First-principles data

With RPBE, we obtain for Ti$_{2}$Ni (Fm-3m) a single-crystal elastic constant C44 of 7.08 GPa, a Poisson's ratio (Voigt–Reuss–Hill average) of 0.450, a longitudinal acoustic velocity (polycrystalline average) of 5.213 km/s, a transverse sound velocity v$_{t}$ of the polycrystalline aggregate of 1.579 km/s and a Debye characteristic temperature from elastic data of 207.8 K.